We ran r²SCAN on r²SCAN+rVV10 geometries on the reaction Si-N + HCl → Si-Cl + H-N of one molecule with one Si-N bond in amorphous SiCN:H with a hydrogen content of 39 at.% (simulation cell Si<sub>36</sub>N<sub>22</sub>C<sub>28</sub>H<sub>54</sub>) (at one 1.77 Å bond picked for a low transition state, with the attacked Si bonded to 1 H, 1 N and 2 C, and the leaving N to 1 H and 2 Si at angles of 114° and 121° to the bond) (remark: not checked against measurements; the glass is a bond-switching model) and found that its encounter complex energy relative to the infinitely separated molecule and glass is -0.18 eV.

We ran rev-vdW-DF2 on r²SCAN+rVV10 geometries on the reaction Si-O + HF → Si-F + H-O of one molecule with one Si-O bond in porous organosilicate glass (SiCOH) with two methyl groups to three Si (modelled as Si27C18O45H54) (at one 1.63 Å bond picked as typical, with the attacked Si bonded to 3 O and 1 C, and the leaving O to 2 Si at an angle of 133° to the bond) (remark: not checked against measurements; the glass is a bond-switching model) and found that its encounter complex energy relative to the infinitely separated molecule and glass is -0.41 eV.

When the reaction Si-C + NH3 → Si-NH2 + H-C of one molecule with one Si-C bond in hydrogenated amorphous silicon carbide (SiC:H) with 42% H (modelled as Si40C44H60) (at one 1.91 Å bond picked for a low transition state and for a low product, with the attacked Si bonded to 1 H and 3 C, and the leaving C to 1 H and 3 Si at angles of 101°, 103° and 131° to the bond) is calculated with r²SCAN on r²SCAN+rVV10 geometries (remark: not checked against measurements; the glass is a bond-switching model), the encounter complex energy relative to the infinitely separated molecule and glass is 0.29 eV.

When the reaction Si-H + NH3 → Si-NH2 + H2 of one molecule with one Si-H bond in Si<sub>44</sub>N<sub>62</sub>H<sub>26</sub> supercell representing amorphous SiN:H with 20 at% H (at one 1.48 Å bond picked as typical, with the attacked Si bonded to H at 1.48, N at 1.73, N at 1.74 and N at 1.81 Å, and the leaving H to 1 Si) is calculated with PBE0-D3(BJ) on r²SCAN+rVV10 geometries (remark: not checked against measurements; the glass is a bond-switching model; includes a lasting rearrangement of the glass), the encounter complex energy relative to the infinitely separated molecule and glass is -0.28 eV.